Calculated properties

## monoclinic (P21/c) HfO2 with Sr on 6.25% of the cation sites and Ta on 12.5% of the cation sites, stress-free, one quasi-random Hf26Ta4Sr2O64 cell
LDA results
remark: not checked against measurements
ΔE relative to the polar Pca2_1 phase: -58.6 meV per formula unit

## cubic diamond (C), Mg$_\text{C}$-v$_\text{C}$, charge +1, spin 3/2, about C2h symmetry, nucleus: C with 3 C at 1.48 to 1.52 Å and 1 Mg at 2.10 Å, 2.79 Å from the atom with the most spin, mean of 4 alike
PBEsol on HSE06 geometries results
remark: a state with opposed spins is lower; the ground state is unsure; not a gapped ground state in this method
isotropic HFCC for ¹³C: 23.1 MHz
anisotropic ¹³C HFC A$_{aniso}$ (A∥ = A$_{iso}$ + 2A_aniso): 9.76 MHz
atomic spin population (Voronoi partitioning): 0.259 electrons

## C on O's site with added H near the interface of amorphous SiO2 on amorphous InGaZnO4, 1.2 Å into the amorphous SiO2 from interface 1
HSE06 results
remark: one site in one model; includes a wider rearrangement of the stack; an unsure charge correction; the passivant doesn't stay bonded at the defect; not checked against measurements
binding energy (positive if bound) relative to interstitial H 4.1 Å into the amorphous SiO$_2$, Fermi level at mid-gap of amorphous InGaZnO$_4$: 0.30 eV

## subsurface interstitial P under the Ir(100) surface, 1.7 P atoms/nm², most stable site 2.15 to 4.3 Å deep
rev-vdW-DF2 results
remark: the real surface reconstructs, unlike this one; a host atom moved far off its site
ν$_{min}$(P) (lowest of 3 modes, fixed host): 329 cm-1
P vib. freq. (fixed host, 2nd highest of 3 modes): 330 cm-1
highest of the three vibrational frequencies of P (host atoms fixed): 497 cm-1

## amorphous 10:1:1 indium-gallium-zinc oxide, O atom (bonded to 1 In, 1 Ga and 1 Zn; 3.72 Å from the defect) at interstitial H (charge -1; as a hydroxyl; nearest metals In at 2.4 Å, In at 2.7 Å, In at 2.8 Å, Ga at 2.9 Å and In at 3.4 Å)
r2SCAN results
remark: not checked against measurements; a learned potential made the glass; the structure isn't a minimum in HSE06; it may ionize in a larger cell; metals trap two of the electrons, and in HSE06 such forms are almost never as stable as charge +1; includes a lasting rearrangement of the glass; without the cell's charged background, about 0.2 eV higher per unit of positive charge; with the core hole its sign may differ
initial-state O 1s core-level shift (CLS) from the mean O binding energy in the defect-free film: 0.01 eV
initial-state O 1s core-level shift (CLS) from the same atom's binding energy in the pristine structure: 0.16 eV

## lone fluorine adatom on monolayer MoSe$_2$
r2SCAN+rVV10 results
remark: the program warned about an electronic state
shortest distance to an Se atom at the transition state of the lowest-barrier hop: 2.46 Å
z$_{TS}$ − z$_{top}$(clean) for the lowest-barrier hop: 1.68 Å
net atomic charge from Bader analysis at the saddle of the easiest hop: -0.67 e
unsigned Hirshfeld spin moment of the adatom in the transition state for the easiest hop: 0.12 Bohr magnetons

## single layer of NbOI$_2$-structured NbOClBr with Cl and Br alternating on the bridging sites and the metal atoms paired across Cl, structure relaxed starting from a polar configuration
HSE06 on r2SCAN+rVV10 geometries results
remark: not checked against measurements
valence band maximum relative to the vacuum above (at 0.25 of the way from X to S): -6.697 eV
Y-point conduction-band minimum (CBM) measured from the upper-surface vacuum level: -4.856 eV

## non-crystalline GeSe$_2$, reaction Ge-Se + HBr → Ge-Br + H-Se of one molecule with one Ge-Se bond, one bond chosen for product stability, 2.44 Å long, coordination 2 Se at the attacked Ge and 2 Ge at the leaving Se, angle at that Se 94°
PBE0-D3(BJ) on r2SCAN+rVV10 geometries results
remark: the same calculation in r2SCAN+rVV10 missed its lab check on reaction energies; a learned potential made the glass
Δ$_r$E relative to the infinitely separated molecule and glass, negative if exoergic: -0.29 eV

## a Se vacancy with added 2 H near the interface of amorphous Al2O3 on monolayer WSe2, 1.6 Å into the monolayer WSe2 from interface 1
HSE06+D3(BJ) results
remark: one site in one model
total spin magnetic moment (q = +1): 1 Bohr magnetons
maximum on-site spin moment from Hirshfeld partitioning, on W, charge state +1: 0.72 Bohr magnetons

## fluorite CaF$_2$, Ni$_\text{i}$ migration, path: the lowest for long-range travel, charge +2
PBEsol results
remark: not checked against measurements
E$_m$: 2.06 eV

## near-interface Ge dangling bond with three Ge back-bonds at GeO$_2$/Ge(110), 0.9 Å into the Ge from interface 1, total charge 0, reaction: Ge• + H2 → Ge-H + H
r2SCAN+rVV10 results
remark: one path at one site in one model; may include a change elsewhere in the stack; not checked against measurements
ΔE$_{rxn}$ (separated reactants → separated products): 1.51 eV

## otherwise H-passivated (110) surface of Si, band of the Si-H stretch of SiH bonded to three Si (mixed with the antisymmetric Ge-H stretch of GeH3 bonded to Ge; 2 modes per cell) at the reacting site after the step Ge2H6(g) → GeH3* + GeH3* (at two bonded surface atoms (bare Ge and bare Ge)), slab model with a cell area of 1.3 nm²
PBEsol results
remark: the product may have lower forms
⟨d⟩ of the stretching bonds: 1.507 Å

## Ni(CO)$_4$ at Ni-terminated Ni$_2$Si(100) (δ phase, b < a < c axis convention) precovered by 5.7 CH$_3$ per nm², periodic surface cell of 1.05 square nanometres
rev-vdW-DF2 results
remark: this method missed its lab check on clean surfaces; the layer rearranges into a higher form than its reference, and a lower one may exist; it may split as it lands; an adsorbed state may be short-lived
coverage-induced change in adsorption energy from the clean surface (positive if weaker): 0.67 eV

## MgF$_2$(110) slab, reaction Mg* + 2 F* + CH3CN(g) → Mg vacancy + MgF2(CH3CN)(g) at a top Mg atom (originally bonded to 5 F), in-plane supercell area: 1.58 nm2
ωB97M-V//r2SCAN+rVV10 results
remark: not checked against measurements
net reaction energy per atom removed: 4.92 eV

## free-standing ZrO$_2$ slab (parent phase: polar orthorhombic Pca21, orientation: (111), cation layers: 6), polar axis c, with 1 × (OH⁻ added on the positive face and H⁺ added on the negative face), doped with 1 Al for Zr and 1 interstitial H per 46 Å² cell, dopants in the middle layers
r2SCAN+rVV10 results
remark: not checked against measurements; sensitive to the arrangement of H; the k-mesh can miss a band edge
IP of the P+ surface: 6.55 eV
ionization potential of the negatively polarized surface: 6.27 eV
EA of the positively polarized surface: 2.45 eV
χ (P⁻ surface): 2.17 eV
theoretical band gap (counting any surface states): 4.10 eV

## initially bare rutile GeO2(110), after adsorbing 1.9 HF per nm², reaction HF(g) → HF(surface, split or whole), 1.07 nm² cell
(RPA+rSE)@PBEsol//r2SCAN+rVV10 results
remark: not checked against measurements; sensitive to the slab's thickness
mean energy change of the reaction on going from zero to this coverage: -1.74 eV

## OsAl (Pm-3m, #221), Ti$_\text{Al}$, element-rich limits at μ$_i$ = μ$_i$(pure element) or where a vacancy formation energy reaches zero, other compounds neglected
r2SCAN results
remark: not checked against measurements
defect formation energy of dissolved Ti, Os-rich chemical potentials, bulk Ti reference: -1.87 eV
defect formation energy of dissolved Ti, Al-rich chemical potentials, bulk Ti reference: -0.99 eV

## LiF(100) slab, ligand transfer F* + B(CH3)3 → CH3* + BF(CH3)2, which hands CH3 to a top Li atom (originally bonded to 5 F), in-plane supercell area: 1.18 nm2
r2SCAN+rVV10 results
remark: not checked against measurements
adsorption energy E$_{ads}$ prior to reaction, with negative values for exothermic adsorption: -0.44 eV

## bilayer of boron phosphide on MoSSe (Se-Mo-S from the bottom) sliding from AbA Bc to AbA Ca stacking, stacking sequence read from the bottom up, capital letters denote anions, lattice-matched by strain
optB86b-vdW results
remark: not checked against measurements; sensitive to the choice of valence shells
interlayer binding energy (in AbA Bc stacking): 25.22 meV/Å²

## α-cristobalite SiO2(101) with 4.9 single silanols per nm², reaction O-GaMe2* + N2O → O-GaMe(OMe)* + N2 (oxidant's insertion; following O-H* + GaMe3 → O-GaMe2* + CH4; the grafted Ga is bonded to one O and one OH of the surface), 1.63 nm² cell
RPBE//r2SCAN+rVV10 results
remark: not checked against measurements
binding energy of the reactant to the surface (negative if bound): 0.10 eV
reaction energy from separated reactants to separated products: -2.48 eV
pre-desorption reaction energy E$_{rxn}$ (vs. separated reactants): -2.37 eV
desorption energy of the gas-phase product: -0.10 eV

## a-HfO$_2$-coated a-SiO$_2$, Hf atom (bonded to 8 O at 2.03 to 2.80 Å; bonded to the added O; 2.1 Å into the amorphous HfO2 from the interface) at interstitial O (charge -2; 2.8 Å into the amorphous HfO2 from the interface) in a stack
PBEsol ΔSCF on HSE06 geometries results
remark: atoms' shifts narrowly missed their lab check; one small model of the interface; includes a wider rearrangement of the stack; atoms move off their sites; the frozen core made Hf's shifts 21% too large in test molecules
Hf 4f core-level shift relative to the same atom in the defect-free structure: -0.78 eV
contribution of initial-state effects to the hafnium 4f XPS shift compared with the same atom without the defect: -0.83 eV
Hf 4f ΔBE, final-state part (with defect minus without, same atom): 0.05 eV

## fluorinated anatase TiO2(001), with 4.7 terminal F per nm², etch step *TiF + HF(g) → *TiF-F + H (on 1 O) (HF splitting its H-F bond), 1.28 nm² cell
rev-vdW-DF2//r2SCAN+rVV10 results
remark: not checked against measurements; a higher saddle may lie on the way; the saddle covers only a later part of the step; the saddle covers only part of the step
transition-state energy relative to the final state, E$_{TS}$ − E$_{FS}$: 0.68 eV

## ordered Hf$_{0.5}$Zr$_{0.5}$O$_2$ (Pc, #7), F$_\text{O}$-Ta$_\text{Hf}$, ordered alloy, ground-state structure in each charge state
HSE06 results
remark: not checked against measurements
shift of the defect formation energy on -1.5% hydrostatic volume change, q = -2, Fermi level pinned at the valence band maximum: 72 meV
shift of the defect formation energy on +1.5% hydrostatic volume change, q = -2, Fermi level pinned at the valence band maximum: -64 meV
change in defect formation energy at -2% biaxial strain in the (001) plane for charge state -2, with the Fermi level at the VBM: -72 meV
change in defect formation energy at +2% biaxial strain in the (001) plane for charge state -2, with the Fermi level at the VBM: 2 meV
change in defect formation energy at -1% strain under uniaxial stress along [100], charge state -2, Fermi level at the VBM: -79 meV
change in defect formation energy at +1% strain under uniaxial stress along [100], charge state -2, Fermi level at the VBM: 63 meV

## amorphous Ga-Zn oxide (Ga:Zn = 1:1), O atom (neighbours Ga at 1.84 Å (which has 4 O), Ga at 1.85 Å (4 O), Zn at 1.98 Å (4 O)), defect-free, quenched sample 1, 1 eV broadening, energy scale calibrated to ZnO's measured peak
r2SCAN with half a core hole results
remark: not checked against measurements; a learned potential made the glass
O K-edge absorption cross section at the 1st of 3 peaks: 1.20 Mb
σ$_{peak}$ (O K-edge, 2nd of 3 peaks): 1.01 Mb
oxygen K-edge X-ray absorption cross section at peak 3 of 3: 0.55 Mb

## atomic H adsorbed on Al/Ni-terminated NiAl(110) precovered with 4.9 Al(CH$_3$) per nm², periodic surface cell of 1.64 square nanometres
rev-vdW-DF2 results
nearest-neighbour H_ads–Ni_surf distance: 1.71 Å
nearest-neighbour H_ads–Al_surf distance: 2.02 Å

## hydroxylated bixbyite In2O3(111), with 3.4 bridging OH per nm², C atom (in C9H17N2Zr; bonded to 3 H and N; 1.8 Å above the adsorbate-free surface's top heavy atom; one of 3 alike) of the adsorbed product of the step O-H* + ZrCp(NMe2)3 → O-Zr(C5H5)(NMe2)2* + HNMe2, coverage 0.56 per nm²
PBEsol ΔSCF on r2SCAN+rVV10 geometries results
remark: its lab check passed, but had no case like this; the product may have lower forms
C 1s core ionization energy (relative to the vacuum level of the surface with no adsorbate, calibrated using one experimental peak): 289.82 eV

## reaction Cu(hfac)(cod)(g) + 18/5 H2O(g) → Cu(s) + cod(g) + 14/5 CO2(g) + 11/10 C2H2(g) + 6 HF(g), cod: 1,5-cyclooctadiene, hfac: hexafluoroacetylacetonate
rev-vdW-DF2 results
remark: this method missed its lab check, putting depositions too far uphill
ΔE$_{el}$ for the reaction: 0.74 eV
Gibbs free energy change at 200 °C for gaseous reactants and products each at 1 bar: -4.16 eV
Gibbs free energy change at 300 °C for gaseous reactants and products each at 1 bar: -5.09 eV
Gibbs free energy change at 400 °C for gaseous reactants and products each at 1 bar: -6.03 eV

## (111) surface of germanium with one F atop every top-layer Ge atom, etch step Cl2(g) → Cl (on a further Ge) + Cl (on a further Ge), with the surface's Ge-Ge and Ge-Ge parted, and Ge-F formed (the first reaction of Cl2 near the Ge-Ge back bond of (*Ge)GeF3; once the site has reacted with 2 F2), in-plane supercell area: 1.25 nm2
r2SCAN+rVV10 results
remark: this method missed its lab check on barriers; an adsorbed atom starts beneath the surface; another bond may react more easily
energy barrier from the adsorbed state: 0.91 eV
E$_{TS}$ relative to the separated reactants: 0.62 eV
overall activation energy, taken as the largest climb from any state to a later one: 0.91 eV

## surface reaction SiH$_2$Cl$_2$* → SiHCl$_2$* + H* on the silicon-terminated (111) face of C54-phase TiSi$_2$ at an initial C$_6$H$_6$ coverage of 1.7 per nm², periodic surface cell of 1.82 square nanometres
rev-vdW-DF2 results
remark: this method missed its lab check on clean surfaces' barriers; it may split as it lands
activation energy from the adsorbed reactant: 0.07 eV

## H at an interstitial site in amorphous In-Al-Zn oxide (In:Al:Zn = 3:1:2 at. ratio), averaged over the O sites of 1 In + 2 Zn type
r2SCAN results
remark: a learned potential made the glass; not checked against measurements
energy relative to the average O site, charge +1: -0.44 eV

## amorphous In-Ga-Zn oxide (In:Ga:Zn = 1:2:1), Ga atom (bonded to 4 O and 1 H; to 5 O without the defect; 1.98 Å from the defect) at an O vacancy with one H 2.4 Å away (charge -1; as H on metal; the missing O was bonded to 3 Ga; the metals nearest to the vacant site are Ga at 1.4 Å, Zn at 2.0 Å, Ga at 2.3 Å, Zn at 3.0 Å and Ga at 3.2 Å)
LAK on r2SCAN geometries results
remark: such values missed their lab check; a learned potential made the glass; metals trap two of the electrons, and in HSE06 such forms are almost never as stable as charge +1
⁷¹Ga NMR quadrupolar coupling parameter C_Q: -20.7 MHz

## β-Ga2O3 (C2/m), Cd on Ga's site, on the Ga site with 6 O neighbours at a mean 2.00 Å, net spin 2 μB at charge +1 and 1 μB at charge 0
HISS results
remark: the host also self-traps holes; such values missed their lab check
vertical emission energy for radiative capture of a hole by the defect in charge state 0: 0.10 eV
Franck-Condon photoionization energy for hole release from charge +1: 2.53 eV